Calculated properties

TiAs2O6F2 (space group P-3); MS1 (remark: doubtful: it includes the strain energy of another functional's geometry); enthalpy of formation: -1.95 eV atom⁻¹
CuAg2Mg (space group I4/mmm), under biaxial strain of +2.4% in the (110) plane; PBEsol; softest optical mode frequency at q = 0 (negative if unstable): 84.90 1/cm
AsSe3S2F (space group P1); BEEF-vdW (remark: doubtful: it relaxed to a cell whose proportions differ from the given one's by over 8%); enthalpy of formation: -0.40 eV atom⁻¹
Ti4N3 (space group Cmmm), under uniaxial strain of -2.25% in the [010] direction, other dimensions fixed; HSEsol; computed band gap: 0.00 eV